Calculated properties

Compound, Symmetry, Case, Method, Remark, Result
C6H12N2PdS4, "P-1, no. 2", (100)-plane biaxial strain: -2%, r²SCAN+rVV10, doubtful, CBM effective mass 6.00 m_e
SrO2, "Pnma, no. 62", -, HLE17, -, reciprocal of the direction-averaged inverse hole effective mass 2.010 m_e
Sb4SeSTe4, "Pm, no. 6", -, HSE06+D3, -, calculated band gap 0.46 eV
In2Al2BP5, "Cm, no. 8", (010)-plane biaxial strain: -2.4%, GFN1-xTB (tight binding), -, average volume per atom 20.5 Å^3/atom
W2SnS6, "P3m1, no. 156", -3% biaxial (0001) strain at constant perpendicular cell length, r²SCAN+D3(BJ), -, E_strained − E_unstrained 33.33 meV/atom; average of the two in-plane principal stresses (tension taken as positive) -9.583 GPa
VTaCTe2, P3m1, -, r²SCAN+rVV10, -, E_form -0.50 eV atom⁻¹
Rb2AgCrI6, "P-3m1, no. 164", magnetic ordering: ferromagnetic, rMGGAC, -, magnetization M 0.30 μB per atom
RbCuWO4, "I-4, no. 82", (001)-plane biaxial strain: +1.5%, GGA-PBEsol, -, E_strained − E_unstrained 0.817 meV/atom; average of the two in-plane principal stresses (tension taken as positive) 0.689 GPa
Sc6GeTe4S, "C2/m, no. 12", -, r²SCAN+rVV10, -, electronic density of states near the Fermi level (within about 0.4 eV) 0.536 states/eV per atom
Mn2AgSnTe4, "I-42m, no. 121", -, r²SCAN, -, average volume per atom 33.4 Å^3/atom
Pt3PdSe8, "R-3m, no. 166", -, r²SCAN+rVV10, -, electronic density of states near the Fermi level (within about 0.4 eV) 0.136 states/eV per atom
CdAl2O4, "P21/m, no. 11", +2% biaxial (001) strain at constant perpendicular cell length, HSE, -, calculated smallest direct gap 4.126 eV
TiNbSe2Te2, C2/m, -, DFT-LDA, doubtful: it includes the strain energy of another functional's geometry, E_form -0.72 eV atom⁻¹
L12 TiAl3, Pm-3m, "-3% uniaxial strain along [110], other dimensions held", PET-MAD-S 1.6 (machine-learned potential), -, E_strained − E_unstrained 8.812 meV/atom; applied uniaxial stress (σ > 0 for tension) -6.526 GPa
RaPtCl6, "R-3m, no. 166", (0001)-plane biaxial strain: -0.75%, SG4, -, median optical excitation energy 5.971 eV; E_strained − E_unstrained 0.389 meV/atom; average of the two in-plane principal stresses (tension taken as positive) -0.180 GPa
Sc4SiSe2S, "Pmmm, no. 47", -, r²SCAN, -, density ρ 4.174 g/cc; average nearest-neighbor distance 2.684 Å
Ge7S2SeTe4, "R3m, no. 160", (0001)-plane biaxial strain: +1.6%, SevenNet-l3i5 (machine-learned potential), -, E_strained − E_unstrained 2.916 meV/atom; average of the two in-plane principal stresses (tension taken as positive) 1.146 GPa
Sc6AlN7, "I4/mmm, no. 139", at p = 1.5 GPa, r²SCAN, -, calculated band gap 0.37 eV
Ag2S3, "R-3m, no. 166", -, HSE06+D3(BJ), -, E_form 0.23 eV atom⁻¹
HfSn2S5Se, "Cm, no. 8", at p = 1 GPa, TASK, -, CBM effective mass 0.85 m_e
Mn3Co5Pt2, "P3m1, no. 156", -, PET-OMat-S (machine-learned potential), -, average volume per atom 11.9 Å^3/atom
scheelite SrWO4, "I41/a, no. 88", under +3% shear between [001] and [100], HSE, -, calculated smallest direct gap 5.949 eV
In2Ga2BAs5, "Imm2, no. 44", "Imm2 ordered phase, 20% dissimilar pairs", GGA-PBEsol, doubtful: it relaxed to a cell whose proportions differ from the given one's by over 8%, average volume per atom 22.8 Å^3/atom
Cu2Ni3Sn2, "Cm, no. 8", under +1.5% shear between [100] and [010], HSE, -, calculated band gap 0.00 eV
AgF, -, "sheet, -1% biaxial strain in its plane", AM05, -, calculated band gap 0.00 eV
V5Co, "Cmmm, no. 65", (001)-plane biaxial strain: +0.75%, MEAM (force field), -, average volume per atom 13.1 Å^3/atom
CrRh6Au, "P4/mmm, no. 123", -, SevenNet-l3i5 (machine-learned potential), -, average volume per atom 14.5 Å^3/atom
TaNi7, "Fm-3m, no. 225", uniaxial strain ε = +3% along [110], r²SCAN, doubtful, average volume per atom 11.5 Å^3/atom
HfNbCSi, "P-3m1, no. 164", -, GGA-PBEsol, -, electronic density of states near the Fermi level (within about 0.2 eV) 0.359 states/eV per atom
Ca2LuCo7P3, I-4m2, -, HSE, doubtful: the cell isn't fully relaxed, magnetization M 0.85 μB per atom
In3Ga2BAs6, "P3m1, no. 156", -, r²SCAN, -, average volume per atom 24.2 Å^3/atom
Fe5CoNi, "Cm, no. 8", (100)-plane biaxial strain: -3%, PET-OMat-S (machine-learned potential), -, E_strained − E_unstrained 16.68 meV/atom; average of the two in-plane principal stresses (tension taken as positive) -7.415 GPa